Simulation summary

β-GaS [P63/mmc], -0.75% uniaxial strain along [11-20] by HSE06+D3 -> calculated bandgap energy 2.57 eV [expt.: unstrained GaS (P63/mmc): band gap = 2.5 eV]
FeCoPd₅ [No. 160] by PBEsol+DMFT -> calculated bandgap energy 0.00 eV
AgScSe2 [P3m1] by SCAN -> calculated bandgap energy 1.50 eV
wurtzite BeO [P63mc], +3.6% shear strain between [11-20] and [1-100] by DFT-HSE06 -> calculated bandgap energy 9.55 eV [expt.: unstrained BeO (bromellite, P63mc): band gap = 10.2 eV]
FeAu [No. 166], antiferromagnetic order between adjacent (101̄1) planes by DFT-PBEsol -> calculated bandgap energy 0.00 eV
Pd5Ag4 [C2/m] by DFT-PBEsol -> calculated bandgap energy 0.00 eV
TiRuNiSi₃ [No. 6] by DFT-PBEsol -> calculated bandgap energy 0.00 eV
zinc gallium oxide spinel by GW (G0W0@PBEsol) -> calculated bandgap energy 4.32 eV
In₂GaSe₂S [No. 156], under +3.6% shear between [11̄00] and [0001] by r²SCAN+D3(BJ) -> calculated bandgap energy 0.97 eV
Ba₂SrIn₂As₄ [No. 12], biaxially strained by +1.6% in the (001) plane by DFT-HSE06 -> calculated bandgap energy 0.66 eV
C₄H₁₂Br₆O₄Ta₂ [No. 2] by revTPSS -> calculated bandgap energy 2.64 eV
C₄H₁₂I₆O₄Ta₂ [No. 2], lattice fixed to that of C₄H₁₂Br₆O₄Ta₂ by HSE06+D3 -> calculated bandgap energy 2.31 eV